Calculated properties

compound; space group; method; remark; static dielectric constant κ
MnSbS2Cl; Pnma; r2SCAN+rVV10 and PBEsol+U; -; 27.3
Rb3Ti2Br9; Cmc21; r2SCAN+U+rVV10 and PBEsol+U; has imaginary modes; 8.1
LaSe2; P21/c; r2SCAN and r2SCAN+rVV10; -; 27.4
NdEr3S6; P21/m; r²SCAN; -; 15.5
MnInGaO4; Imma; r2SCAN+U and HSE06; -; 10.9
MgHgSe2; I-42d; r2SCAN and r2SCAN+rVV10; -; 12.7
CaMgS2; R-3m; r²SCAN; -; 12.7
WMoSe3S; P-6m2; r2SCAN and r2SCAN+rVV10; -; 12.3
KMgH3; Pm-3m; r²SCAN; -; 8.5
GaAl3N4; Pm; r²SCAN; -; 8.6
Cr2F7; Imma; r2SCAN+U and HSE06; -; 5.4
Ba2InO3Br; P4/nmm; r²SCAN; -; 19.7
Cu3TiO4; P2/m; r2SCAN+U and HSE06; -; 24.9
Mn(BF4)2; Pnma; r2SCAN+U and HSE06; has imaginary modes; 4.9
3R-CuRhO2; -; r²SCAN; -; 11.3
TaVO5; P4/n; r²SCAN; -; 22.7